Computed values

At the DFT-r2SCAN level, BaSbP2 [#12] shows an average distance between P and its 2 nearest neighbours of 2.378 Å. At the DFT-HSE06 level, Ag4K4Rb4As3P [#8] shows an average distance between P and its 2 nearest neighbours of 2.453 Å and an average distance between As and its 2 nearest neighbours of 2.546 Å. According to DFT-PBEsol, Al2B4SbPAs4 [#8] has an average distance between P and its 2 nearest neighbours of 2.000 Å and an average distance between Sb and its 2 nearest neighbours of 2.248 Å. At the DFT-HSE06 level, BaP3 [#12] shows an average distance between P and its 2 nearest neighbours of 2.178 Å. According to DFT-r2SCAN, In4Ba4AsP3 [#6] has an average distance between P and its 2 nearest neighbours of 2.672 Å and an average distance between As and its 2 nearest neighbours of 2.749 Å.